Simulation summary

With PBEsol on HSE06 geometries, we obtain for a Mn interstitial adjacent to a substitutional Au atom in diamond cubic silicon (space group No. 227) (charge +1, spin 3/2, about C3v symmetry, nucleus: Si with 4 Si at 2.35 to 2.42 Å and 1 Mn at 2.77 Å, 2.77 Å from the atom with the most spin, mean of 3 alike) (remark: may be spin-contaminated; sensitive to the k-mesh; the isotropic part lacks core polarization) a ²⁹Si Fermi contact term of -2.68 MHz and a ²⁹Si dipolar hyperfine coupling T (A∥ = a_iso + 2T) of -1.60 MHz.